Formula  Symmetry  Functional  Remark  Result
2H-BaCoO3  P63/mmc  r²SCAN+DMFT at 600 K with no U on the anions  -  visible light transmittance of a 10 nm film (DMFT) 71.5 %; R(633 nm) from DMFT 18 %; Eg from paramagnetic DMFT optics 0.0 eV
hexagonal Ba3TmRu2O9  P6_3/mmc, hexagonal  r²SCAN+DMFT at 600 K with no U on the anions  as a metal, which may be false; 4f levels left out  visible light transmittance of a 10 nm film (DMFT) 77.5 %; Eg from paramagnetic DMFT optics 0.0 eV
layered perovskite Sr2RuO4  I4/mmm, tetragonal  r²SCAN+DMFT at 600 K with no U on the anions  -  visible light transmittance of a 10 nm film (DMFT) 80.2 %; R(633 nm) from DMFT 13 %; Eg from paramagnetic DMFT optics 0.0 eV